Ni5GeS2 (space group No. 139), two-dimensional (2D) nanosheet, 1 monolayer / DFT-LDA (remark: doubtful: it includes the strain energy of another functional's geometry) / energy of formation: -0.4 eV/atom
Ba2CuO3 (barium copper oxide) (space group No. 71), (100) slab, d_slab = 3.8 Å / r²SCAN (remark: doubtful) / density of states within about 0.2 eV of the Fermi level: 0.269 states/eV per atom
intermetallic YV2Al4(101) surface (space group No. 139), d_slab = 12.3 Å / GGA-PBEsol / work function: 4.5 eV
IrNi2AgO6 (iridium nickel silver oxide) (space group No. 146), Se_O (4-fold site), 1 out of 24 / GGA-PBEsol (remark: doubtful) / substitution energy: 1.7 eV
NaZn2GaO4 (sodium zinc gallium oxide) (space group No. 121) / DFT-LDA / hole mass (harmonic mean over directions): 0.695 m_e
B19 PdTi(100) surface (space group No. 51), d_slab = 9.1 Å / GGA-PBEsol / density of states within about 0.2 eV of the Fermi level: 1.406 states/eV per atom
BaBi2F12 (space group P-1), O substituting for F (site 4 of 6), 1 in 24 / r²SCAN+D3(BJ)-ATM / net spin moment of the cell: 1 μB / largest spin moment on one atom: 0.934 μB
CoPtSe4 (cobalt platinum selenide) (space group No. 1) / r²SCAN+rVV10 / lattice constant a: 8.035 Å / lattice constant b: 8.053 Å / lattice constant c: 8.803 Å / density: 8.272 g/cm³ / mean distance to the nearest neighbour: 2.397 Å / mean distance from Co to its 6 nearest neighbours: 2.378 Å
ordered Sc1.5Al0.5N (space group No. 194), neutral V_N, 48-atom supercell, elemental reference states / OFR2 (remark: doubtful: it includes the strain energy of another functional's geometry) / defect formation energy: 4.9 eV
intermetallic Ta3WMo2(100) surface (space group No. 65), d_slab = 9.2 Å / GGA-PBEsol / surface energy: 2.9 J/m2
TiAu4 (space group C2/m), Cd substituting for Au, 1 in 24 / SevenNet-l3i5 (machine-learned potential) / substitution energy: 0.1 eV
A15 Mo3Si (space group Pm-3n), Pb substituting for Mo, 1 in 24 / vdW-DF2 (remark: doubtful: the average over energy may be far from the value at the Fermi level itself, and can even change the other way) / density of states within about 0.4 eV of the Fermi level: 0.555 states/eV per atom
Ni2VTiSi2Ge2 (space group No. 69) / GGA-PBEsol / volume: 13 Å³/atom
SiTe (space group No. 164), two-dimensional (2D) nanosheet, 2L / r²SCAN / density of states within about 0.2 eV of the Fermi level: 0.114 states/eV per atom
CsSc2F7 (cesium scandium fluoride) (space group No. 65) / DSH / computed widest gap near the Fermi level: 11.72 eV / computed gap between filled and empty levels: 11.72 eV
Sn8Ge3Si5 (space group Pm), Bi substituting for Sn (site 7 of 8), 1 in 16 / r²SCAN / lattice constant a: 8.630 Å / lattice constant b: 4.280 Å / lattice constant c: 12.78 Å / mean distance from the doped site to its 4 nearest neighbours: 2.850 Å / change in volume per atom: 1.013 %
MgY2N (magnesium yttrium nitride) (space group No. 194), neutral Y_Mg, supercell of 32 atoms / r²SCAN+D3(BJ) / density of states within about 0.4 eV of the Fermi level: 0.834 states/eV per atom
ordered TaW0.5Mo0.5S4 (space group No. 156), neutral W_Ta (site 1 of 2), 48-atom supercell, elemental reference states / r²SCAN+D3(BJ) / defect formation energy: 0.8 eV
ordered Hg0.4Zn0.6Se0.6Te0.4(11-20) surface (space group No. 160), d_slab = 8.5 Å / HSE / computed smallest direct gap: 1.879 eV
Zr2MoRh (space group Fm-3m), (110) surface, 6.9 Å film / rev-vdW-DF2 (remark: doubtful: it includes the strain energy of another functional's geometry) / surface energy: 2.3 J/m2
intermetallic Pt7Ni2, film, in (11-20) orientation,, thickness ≈ 7 Å, indexed as {211} in the underlying cubic cell / HSE / net moment: 0.5 μB/atom
Pd7SeTe8 (space group No. 12), pair arrangement: intermediate / PET-OMat-S (machine-learned potential) (remark: doubtful: the cell, or its vacuum, may be too small for this result) / interaction energy of the pair (negative for attraction): -0.158 eV
ZnC2O4 (space group No. 14), Ga_Zn, 1 out of 6 / r²SCAN+D3(BJ) / lattice constant a: 5.287 Å / lattice constant b: 5.011 Å / lattice constant c: 6.151 Å / mean distance from the doped site to its 6 nearest neighbours: 2.022 Å / change in volume per atom: -0.422 %
intermetallic W2Mo13 (space group No. 2) / MACE-MPA-0 (machine-learned potential) / shear modulus (Hill average): 116.4 GPa / Young's modulus (Hill average): 311.1 GPa / Poisson's ratio (Hill average): 0.337 / longitudinal speed of sound in a polycrystal: 6.444 km/s / transverse speed of sound in a polycrystal: 3.198 km/s / elastic Debye temperature: 426.6 K
intermetallic CaZn2Bi2(11-20) surface (space group No. 164), d_slab = 9.1 Å / PBEsol+D3(BJ) (remark: doubtful: it includes the strain energy of another functional's geometry) / surface energy: 0.8 J/m2
intermetallic CaCu2Al(11-20) surface (space group No. 160), d_slab = 10.4 Å / GGA-PBEsol / density of states within about 0.2 eV of the Fermi level: 0.567 states/eV per atom
ordered In0.5Ga0.5P (space group No. 166), Hg_In, 1 out of 8 / B3PW91 (remark: doubtful) / net spin moment of the cell: 0.000 μB / largest spin moment on one atom: 0.000 μB
intermetallic Pd4Bi3(101) surface (space group No. 139), d_slab = 7.0 Å / HSE (remark: doubtful: it includes the strain energy of another functional's geometry) / surface energy: 0.8 J/m2
intermetallic ScPd7Ga2 (space group No. 139) / r²SCAN / energy of formation: -0.7 eV/atom
intermetallic CuInSn2 (space group No. 123) / HSE / density of states within about 0.4 eV of the Fermi level: 0.345 states/eV per atom
ordered Mg0.5Cd0.5Te(010) surface (space group No. 8), d_slab = 9.2 Å / HSE / ionization energy: 6.1 eV
MnRh2S4 (manganese rhodium sulfide) (space group No. 141), Pd_Rh, 1 out of 8 / r²SCAN (remark: doubtful) / net spin moment of the cell: 0.000 μB / largest spin moment on one atom: 4.181 μB